Computed values

Compound & Case & Method & Remark & Fermi contact term of the ¹¹⁹Sn hyperfine interaction [MHz] & Anisotropic ¹¹⁹Sn hyperfine coupling constant b (A∥ = a + 2b) [MHz] \\
\hline
rutile SnO2 & Ti_{Sn} center, charge +1, spin 1/2, about C2v symmetry, nucleus: Sn with 6 O at 2.05 to 2.09 Å, 4.83 Å from the atom with the most spin, mean of 4 alike & DD-PBE0 on HSE06 geometries & the isotropic part lacks core polarization & 13.3 & -0.69 \\